| crystal | system | theory | remark | result |
|---|---|---|---|---|
| Bi-doped 3C-SiC (F-43m, 4.5×10²⁰ cm⁻³, 0.926% of Si sites substituted) | neutral dopants on a regular lattice, r2SCAN cell of the dopant-free crystal, SOC off | TASK on r2SCAN geometries | not checked against measurements | calculated undoped host band gap 1.990 eV |
| single hydrogen atom at an oxygen vacancy site in amorphous In-Ga-Zn oxide, cation ratio In:Ga:Zn = 1:1:4 | site average | HISS | a learned potential made the glass; not checked against measurements; leaves out levels buried in the valence band, so may be too shallow; some of its traps are shallow in r2SCAN, and may ionise in a larger cell | ε_def − E_CBM (occupied Kohn-Sham level), q = -1 -1.24 eV |
| amorphous ternary oxide containing indium and zinc in a mole ratio of 2 to 1 | O atom (bonded to 3 In and 1 Zn at 2.03 to 2.30 Å), pristine structure from quench run 1 | HSE06 on r2SCAN geometries | such values missed their lab check; a learned potential made the glass; the sign means little, as η is near 1 | ¹⁷O QCC (C_Q) 3.67 MHz |
| H interstitial in an amorphous In-Zn mixed oxide (In:Zn = 1:2 by moles of metal) | mean value over samples | r2SCAN + transition-state theory | a learned potential made the glass; the activation energy is too high, to judge by measurements | common logarithm of the defect's diffusion coefficient in cm² s⁻¹, charge state +1, 100 °C -17.8; common logarithm of the defect's diffusion coefficient in cm² s⁻¹, charge state +1, 200 °C -14.3; common logarithm of the defect's diffusion coefficient in cm² s⁻¹, charge state +1, 300 °C -11.9; common logarithm of the defect's diffusion coefficient in cm² s⁻¹, charge state +1, 400 °C -10.3 |